DFT results

Zn on Al's site next to a vacancy of N in wurtzite AlN (P63mc) (charge +1, spin 1/2, about Cs symmetry, nucleus: Al with 4 N at 1.88 to 1.91 Å, 2.99 Å from the atom with the most spin, mean of 2 alike) was studied in HSE06 (remark: the isotropic part lacks core polarization), where its ²⁷Al Fermi contact coupling A_iso equals 5.92 MHz and its axial part b of the aluminum-27 hyperfine interaction (A∥ = A_iso + 2b) equals 0.48 MHz.
An aluminum–oxygen divacancy (Va(Al)–Va(O)) in θ-Al2O3 (charge -2, spin 1/2, on the Al site with 4 O at a mean 1.77 Å and the O site with 3 Al at a mean 1.83 Å, about Cs symmetry, nucleus: Al with 6 O at 1.81 to 2.08 Å, part of the defect, 7.56 Å from the atom with the most spin) was studied in PBEsol on HSE06 geometries (remark: the isotropic part lacks core polarization), where its ²⁷Al Fermi contact coupling A_iso equals 0.83 MHz and its axial part b of the aluminum-27 hyperfine interaction (A∥ = A_iso + 2b) equals 0.05 MHz.